Calculated properties

TiSi (titanium monosilicide) in Cmmm (+1% uniaxial strain along [100]) was studied in DFT (PBE), where its volume equals 15 Å³/atom.
Cu5NiSn2 in Amm2 was studied in DFT (PBE) (remark: doubtful: it includes the strain energy of another functional's geometry), where its formation energy equals 0.0 eV/atom.
Hf2Nb2CrN5 in I4/mmm (+2.4% biaxial strain in the (001) plane) was studied in DFT (PBE), where its net magnetic moment equals 0.2 μB/atom.
W2Mn3Si in P6_3/mmc (no spin) was studied in AM05, where its volume equals 12 Å³/atom.